Simulation summary

According to WC, V3GeN (Cmcm) has a DOS within ~0.2 eV of E_F of 0.766 states/eV per atom.

According to MS-PBEl, Ti₄RuAu (P4/mmm) (+3.6% uniaxial strain along [001], other dimensions held) has a DOS within ~0.2 eV of E_F of 0.572 states/eV per atom.

According to mBEEF, TiCu₄Al₃ (P4/mmm) has a DOS within ~0.2 eV of E_F of 0.486 states/eV per atom.

According to WC, Y₂C electride has a DOS within ~0.2 eV of E_F of 0.938 states/eV per atom and a Fermi velocity averaged over the Fermi surface of 2.156 10⁵ m/s.

According to LDA, HfN (P6̄2m) (-3% biaxial strain in the (0001) plane) (remark: doubtful: the average over energy may be far from the value at the Fermi level itself, and can even change the other way) has a DOS within ~0.2 eV of E_F of 0.516 states/eV per atom.

At the r²SCAN+D3(BJ) level, Ge₂S₂SeTe (Pm) (+1.5% biaxial strain in the (100) plane, other dimensions held) shows a DOS within ~0.2 eV of E_F of 0.246 states/eV per atom and a mean in-plane stress σ_∥ (positive = tensile) of 2.212 GPa.

According to PBEsol, V2CrRuN4 (P3m1) (-3.6% uniaxial strain along [1-100]) has a DOS within ~0.2 eV of E_F of 0.581 states/eV per atom, a strain energy per atom of 18.72 meV atom⁻¹ and a uniaxial normal stress (compression negative) of -19.69 GPa.

At the TPSS level, Ti₂InSi (P4/mmm) (on the lattice of Ti2InGa) shows a DOS within ~0.2 eV of E_F of 0.579 states/eV per atom and a Fermi velocity averaged over the Fermi surface of 3.307 10⁵ m/s.

According to HSE06, RbAg₃I₆ (Cmmm) has a DOS within ~0.2 eV of E_F of 0.243 states/eV per atom.

According to LDA, MnTe2 (R-3m) has a DOS within ~0.2 eV of E_F of 0.757 states/eV per atom, a spin polarization around the Fermi energy of -21.63 % and a maximum local spin moment of 2.857 Bohr magnetons. In experiments on MnTe2 (pyrite, Pa-3), the ordered moment is 5 μB (for Mn).

According to BEEF-vdW, Sc₄FeIr (P4/mmm) has a DOS within ~0.2 eV of E_F of 0.742 states/eV per atom.

At the MS2 level, Ti2MnIn (P4/mmm) (at 8 GPa) shows a DOS within ~0.2 eV of E_F of 0.348 states/eV per atom and a Fermi velocity averaged over the Fermi surface of 2.729 10⁵ m/s.

At the OFR2 level, EuSe2 (Immm) shows a DOS within ~0.2 eV of E_F of 0.971 states/eV per atom, a spin polarization around the Fermi energy of 95.08 % and a maximum local spin moment of 6.095 Bohr magnetons.

At the PBEsol level, Pt₃Ni₃Ge₄ (Cm) shows a DOS within ~0.2 eV of E_F of 0.428 states/eV per atom.

At the LDA level, RuPt (P4/mmm) (+1.12% shear strain between [001] and [100]) shows a DOS within ~0.2 eV of E_F of 1.297 states/eV per atom, a Fermi velocity averaged over the Fermi surface of 4.978 10⁵ m/s, a strain energy per atom of 1.245 meV atom⁻¹ and a tangential stress of 2.521 GPa.

According to PBEsol, Ta₈Cd (I4/mmm) has a DOS within ~0.2 eV of E_F of 0.888 states/eV per atom.

At the MS2 level, Sc₅RhZn₄ (P4/mmm) shows a DOS within ~0.2 eV of E_F of 0.758 states/eV per atom.

At the vdW-DF2 level, MgCdPd₄Ga₂ (P4/mmm) shows a DOS within ~0.2 eV of E_F of 0.449 states/eV per atom.

At the PBEsol level, V₅CuSi₂ (P4̄m2) shows a DOS within ~0.2 eV of E_F of 0.808 states/eV per atom.

According to HISS, V8CrMo (C2/m) (on the lattice of TaV8Mo) has a DOS within ~0.2 eV of E_F of 0.974 states/eV per atom.

According to SOGGA11, ZrTi₂V₆ (C2/m) (on the lattice of ZrTi2Nb6) (remark: doubtful: it relaxed to a cell whose proportions differ from the given one's by over 8%) has a DOS within ~0.2 eV of E_F of 1.917 states/eV per atom.

At the HSE06 level, Ta₂Zn₃Al₃ (Pmmm) shows a DOS within ~0.2 eV of E_F of 0.216 states/eV per atom.

At the PBEsol level, KSmS2 (R-3m) shows a DOS within ~0.2 eV of E_F of 2.170 states/eV per atom, a Fermi velocity averaged over the Fermi surface of 0.509 10⁵ m/s, a spin polarization around the Fermi energy of 100 %, an arithmetic mean of the Voigt and Reuss shear moduli of 22.67 GPa, a Hill Young's modulus E_H of 57.29 GPa and an elastic stiffness coefficient c11 of 75.76 GPa.

At the PBEsol level, Ba2CaNbS6 (C2/m) shows a DOS within ~0.2 eV of E_F of 0.555 states/eV per atom.